| Crystal | Space group | System | Method | Remark | Result |
|---|---|---|---|---|---|
| TaCuGe2 | P4/mmm | - | DFT (LDA) | - | density of states N(E) averaged over approximately EF ± 0.2 eV 0.496 states/eV per atom; mean Fermi velocity ⟨vF⟩ 5.758 10⁵ m/s |
| Y2Au3Si | No. 166 | - | HSE12s | - | density of states N(E) averaged over approximately EF ± 0.2 eV 0.474 states/eV per atom |
| PtRhB2 | No. 119 | at 1.5 GPa | OFR2 | - | density of states N(E) averaged over approximately EF ± 0.2 eV 0.470 states/eV per atom; mean Fermi velocity ⟨vF⟩ 4.856 10⁵ m/s |
| WRh3 | P63/mmc | - | MVS | - | density of states N(E) averaged over approximately EF ± 0.2 eV 0.765 states/eV per atom |
| L21 TiPd2In | - | - | DFT-HSE06 | - | density of states N(E) averaged over approximately EF ± 0.2 eV 0.656 states/eV per atom; mean Fermi velocity ⟨vF⟩ 4.088 10⁵ m/s; G_VRH 36.63 GPa; Young's modulus (Voigt–Reuss–Hill average) 102.0 GPa; elastic constant C11 175.6 GPa; elastic constant C12 147.8 GPa |
| Heusler ZrNi2Ga | - | - | DFT-PBEsol | - | density of states N(E) averaged over approximately EF ± 0.2 eV 0.792 states/eV per atom; mean Fermi velocity ⟨vF⟩ 3.226 10⁵ m/s; free-carrier plasma energy averaged over all directions 4.210 eV; orientation-averaged ρλ product 9.841 10⁻¹⁶ Ω m² |
| SnWMoSe6 | Cm | on the lattice of SnWMoS6 | DFT (LDA) | - | density of states N(E) averaged over approximately EF ± 0.2 eV 0.223 states/eV per atom |
| silver indium selenide (AgInSe2) | No. 160 | - | DFT-PBEsol | - | density of states N(E) averaged over approximately EF ± 0.2 eV 0.181 states/eV per atom; mean Fermi velocity ⟨vF⟩ 2.844 10⁵ m/s; total-energy difference E − E_I-42d 65.30 meV atom⁻¹ |
| BaIn2Ga2 | No. 139 | at 4 GPa | DFT-HSE06 | - | density of states N(E) averaged over approximately EF ± 0.2 eV 0.185 states/eV per atom |
| W5GeSi4 | No. 123 | - | DFT-PBEsol | doubtful | density of states N(E) averaged over approximately EF ± 0.2 eV 0.901 states/eV per atom |
| 1T-PdSe2 | P-3m1 | - | revTPSS | - | density of states N(E) averaged over approximately EF ± 0.2 eV 0.398 states/eV per atom; mean Fermi velocity ⟨vF⟩ 5.446 10⁵ m/s |
| LuAs2P | No. 6 | - | TASK | - | density of states N(E) averaged over approximately EF ± 0.2 eV 0.026 states/eV per atom |
| CuNi2Al3 | No. 123 | - | DFT-HSE06 | - | density of states N(E) averaged over approximately EF ± 0.2 eV 0.226 states/eV per atom |
| MgAuSb | F-43m | on the lattice of MgPtSb | DFT-r2SCAN | - | density of states N(E) averaged over approximately EF ± 0.2 eV 0.120 states/eV per atom; free-carrier plasma energy averaged over all directions 2.173 eV; orientation-averaged ρλ product 63.68 10⁻¹⁶ Ω m² |
| ZnPbAs2 | No. 122 | at 2 GPa | optB88-vdW | - | density of states N(E) averaged over approximately EF ± 0.2 eV 0.078 states/eV per atom |
| LaZrPt2Ge2 | No. 164 | - | DFT-PBEsol | - | density of states N(E) averaged over approximately EF ± 0.2 eV 0.496 states/eV per atom; G_VRH 53.61 GPa; Young's modulus (Voigt–Reuss–Hill average) 141.2 GPa; elastic constant C11 248.5 GPa; elastic constant C12 116.2 GPa; elastic constant C13 81.12 GPa |